First-principles data

The reaction Ta-O + H2O → Ta-OH + H-O of one molecule with one Ta-O bond in glassy Ta2O5 (at one 2.05 Å bond picked as typical, with the attacked Ta bonded to 6 O, and the leaving O to 3 Ta at angles of 108° and 124° to the bond, with the molecule beside it, before it reacts) was studied in r²SCAN+rVV10 (remark: a learned potential made the glass; other bonds change too), where its distance between the attacked Ta and the leaving O equals 2.16 Å, its Ta(attacked)–O(molecule) distance equals 2.55 Å, its d(O_molecule–H_transferred) equals 1.02 Å and its d(O_leaving–H_transferred) equals 2.47 Å.